Calculated properties

| crystal | symmetry | method | average Bader volume of Ca [Å³] | average Bader volume of Eu [Å³] | average Bader volume of P [Å³] | average Bader volume of O [Å³] |
|---|---|---|---|---|---|---|
| Ca6EuO(PO4)4 | R-3m | r²SCAN | 11.5 | 20.4 | 2.8 | 15.1 |